Calculated properties

When the loss of one F atom from adsorbed RuF5 to the Ru(0001) surface, leaving RuF4* and F*, at a zinc precoverage of 15.7 atoms per nm² (cell cross-section 1.02 nm^2) is calculated with RPBE//rev-vdW-DF2, the energy of the transition state relative to the gas-phase reactant is -1.01 eV and the energy of the transition state less that on the clean surface, both relative to the gas is 1.54 eV. We ran RPBE//rev-vdW-DF2 on the reaction MoO2I2* → MoOI2* + O* on Mo(321) precovered with 7.2 CO per nm² (1.11 nm² cell) (remark: the saddle has no imaginary mode on a rigid slab; the surface itself rearranges; the layer rearranges into a higher form than its reference, and a lower one may exist) and found that its energy of the transition state relative to the gas-phase reactant is -1.80 eV and its energy of the transition state less that on the clean surface, both relative to the gas is 2.92 eV. When the transfer of one hydrogen atom from CH3CH(CH3)OH* to the surface, leaving CH3C(CH3)OH*, on Ir(111) initially covered with 1.9 EtCp groups/nm² (cell cross-section 1.61 nm^2) is calculated with r²SCAN+rVV10//rev-vdW-DF2 (remark: the same calculation in rev-vdW-DF2 missed its lab check on clean surfaces' barriers; any barrier to entering the layer is left out), the energy of the transition state relative to the gas-phase reactant is -0.03 eV. When Rh(CH2CHCH2)3* → Rh(CH2CHCH2)2* + CH2CHCH2* on Rh(211) precovered with 7.9 O atoms/nm² (cell cross-section 1.78 nm^2) is calculated with RPBE//rev-vdW-DF2, the energy of the transition state relative to the gas-phase reactant is 1.09 eV.